Calculated properties

gas-phase dissociative electron attachment e⁻ + ScCl2(OiPr) → ScCl(OiPr)⁻ + Cl by r2SCAN-D4//ωB97X-D3(BJ) (remark: not checked against measurements) -> thermodynamic threshold (T = 0 K) 4.36 eV
loss of one Cl atom from adsorbed Al(CH₃)Cl₂ to the Cu(111) surface, leaving Al(CH₃)Cl* and Cl* by r2SCAN+rVV10//rev-vdW-DF2 (remark: this method puts whole depositions too far uphill) -> Δ_rE for separately adsorbed species 0.15 eV